{"compound": "amorphous HfO2 film surface with an areal OH density of 6.7/nm²", "system": "H2O adsorbed on a full inhibitor layer of octylphosphonic acid (bound by OctPO3H2 + OH* → PC8H17O3* + H* + H2O; 5.0 per nm²), 1.19 nm² cell", "method": "r²SCAN+rVV10", "remark": "this method missed its lab check on layers' densities and losses; one patch of a glass that a learned potential made", "molecular adsorption energy (negative if bound) [eV]": -0.31}